Calculated properties

| Compound | Space group | Theory | Remark | Result |
|---|---|---|---|---|
| trigonal nickel gold indium antimonide (Ni₂AuInSb) | P3m1, no. 156 | MACE-MPA-0 (machine-learned potential) | - | shear modulus (Hill average) 38.73 GPa; Young's modulus (Hill average) 103.5 GPa; elastic constant C11 157.4 GPa; elastic constant C12 95.16 GPa; elastic constant C13 63.95 GPa; elastic constant C33 191.1 GPa |
| tetragonal lithium iridium oxide (Li₄IrO₄) | I4/m, no. 87 | MACE-MPA-0 (machine-learned potential) | not the ground state; doubtful: it relaxed to a cell whose proportions differ from the given one's by over 8% | shear modulus (Hill average) 19.96 GPa; Young's modulus (Hill average) 53.12 GPa; elastic constant C11 60.86 GPa; elastic constant C12 39.81 GPa; elastic constant C13 63.88 GPa; elastic constant C33 100.8 GPa |
| Co2Pt2NiRh2 | Pm | SevenNet-l3i5 (machine-learned potential) | - | shear modulus (Hill average) 74.15 GPa; Young's modulus (Hill average) 201.8 GPa; highest zone-centre vibration of the computed cell 298.5 cm⁻¹; energy of mixing from Co2Pt2Ni3 and Co2Pt2Rh3 in the R3m structure 1.88 meV/atom; Poisson's ratio (Hill average) 0.361; longitudinal speed of sound in a polycrystal 4.986 km/s |
| triclinic iron aluminum indium silicide (Fe₆AlIn₃Si₆) | P1, no. 1 | SevenNet-0 (machine-learned potential) | - | shear modulus (Hill average) 37.60 GPa; Young's modulus (Hill average) 104.2 GPa; highest zone-centre vibration of the computed cell 442.4 cm⁻¹; energy of mixing from Fe3Al2Si3 and Fe3In2Si3 in the P-1 structure 2.638 meV/atom; Poisson's ratio (Hill average) 0.385; longitudinal speed of sound in a polycrystal 5.483 km/s |
| tetragonal Li₃AgPb₄Te₄F₄ | I4̄2m, no. 121 | PET-MAD-S 1.6 (machine-learned potential) | - | shear modulus (Hill average) 15.34 GPa; Young's modulus (Hill average) 41.32 GPa; highest zone-centre vibration of the computed cell 348.5 cm⁻¹; energy of mixing from AgPbTeF and LiPbTeF in the P4/nmm structure 0.534 meV/atom; Poisson's ratio (Hill average) 0.347; longitudinal speed of sound in a polycrystal 3.014 km/s |
| orthorhombic Ba₄FeCuO₄F₄ | Cmmm, no. 65 | SevenNet-l3i5 (machine-learned potential) | - | shear modulus (Hill average) 34.31 GPa; Young's modulus (Hill average) 89.09 GPa; highest zone-centre vibration of the computed cell 479.8 cm⁻¹; energy of mixing from Ba2CuO2F2 and Ba2FeO2F2 in the I4/mmm structure -1.568 meV/atom; Poisson's ratio (Hill average) 0.298; longitudinal speed of sound in a polycrystal 4.581 km/s |
| tetragonal cesium sodium lithium telluride (Cs₂NaLiTe₂) | P4̄m2, no. 115 | PBEsol | - | shear modulus (Hill average) 8.16 GPa; Young's modulus (Hill average) 21.10 GPa; elastic constant C11 30.23 GPa; elastic constant C12 8.92 GPa; elastic constant C13 12.55 GPa; elastic constant C33 24.94 GPa |
| rhombohedral Ba-Rh-Zn compound BaRhZn₂ | R3m, no. 160 | PET-OMat-S (machine-learned potential) | - | shear modulus (Hill average) 15.88 GPa; Young's modulus (Hill average) 42.71 GPa; elastic constant C11 97.08 GPa; elastic constant C12 57.60 GPa; elastic constant C13 15.05 GPa; elastic constant C33 67.16 GPa |
| tetragonal CsRbK₂Sr₄Bi₄ | I4mm, no. 107 | PET-OMat-S (machine-learned potential) | - | shear modulus (Hill average) 4.59 GPa; Young's modulus (Hill average) 12.38 GPa; highest zone-centre vibration of the computed cell 137.7 cm⁻¹; energy of mixing from RbKSr2Bi2 and CsKSr2Bi2 in the P4mm structure 0.223 meV/atom; Poisson's ratio (Hill average) 0.348; longitudinal speed of sound in a polycrystal 2.163 km/s |
| monoclinic cesium barium iodide (Cs₂BaI₄) | C2/m, no. 12 | PET-MAD-S 1.6 (machine-learned potential) | - | shear modulus (Hill average) 6.00 GPa; Young's modulus (Hill average) 15.25 GPa; Poisson's ratio (Hill average) 0.271; longitudinal speed of sound in a polycrystal 2.151 km/s; transverse speed of sound in a polycrystal 1.206 km/s; elastic Debye temperature 106.8 K |
| Cd3ZnS3Te | Pm | LDA | - | shear modulus (Hill average) 17.37 GPa; Young's modulus (Hill average) 48.20 GPa; Poisson's ratio (Hill average) 0.387; longitudinal speed of sound in a polycrystal 4.206 km/s; transverse speed of sound in a polycrystal 1.804 km/s; elastic Debye temperature 209.4 K |
| monoclinic magnesium arsenide (MgAs₄) | P2₁/c, no. 14 | PET-OMat-S (machine-learned potential) | - | shear modulus (Hill average) 25.88 GPa; Young's modulus (Hill average) 64.76 GPa; highest zone-centre vibration of the computed cell 276.5 cm⁻¹; Poisson's ratio (Hill average) 0.251; longitudinal speed of sound in a polycrystal 4.172 km/s; transverse speed of sound in a polycrystal 2.405 km/s |
| NbAu2Ag | P4/mmm | PET-OMat-S (machine-learned potential) | - | shear modulus (Hill average) 40.65 GPa; Young's modulus (Hill average) 110.8 GPa; elastic constant C11 200.3 GPa; elastic constant C12 87.67 GPa; elastic constant C13 111.2 GPa; elastic constant C33 188.2 GPa |
| orthorhombic Ti₃Rh₂NiGaAl₂ | Amm2, no. 38 | HSE06 | - | shear modulus (Hill average) 92.96 GPa; Young's modulus (Hill average) 237.0 GPa; Poisson's ratio (Hill average) 0.275 |
| hexagonal Ti₃Ir₃SiGe₂ | P6̄2m, no. 189 | PET-MAD-S 1.6 (machine-learned potential) | - | shear modulus (Hill average) 83.14 GPa; Young's modulus (Hill average) 215.9 GPa; elastic constant C11 311.1 GPa; elastic constant C12 109.8 GPa; elastic constant C13 127.0 GPa; elastic constant C33 258.1 GPa |
| tetragonal zirconium germanide (Zr₂Ge) | I4/mmm, no. 139 | PET-OMat-S (machine-learned potential) | - | shear modulus (Hill average) 54.09 GPa; Young's modulus (Hill average) 139.6 GPa; elastic constant C11 156.7 GPa; elastic constant C12 125.0 GPa; elastic constant C13 45.68 GPa; elastic constant C33 254.9 GPa |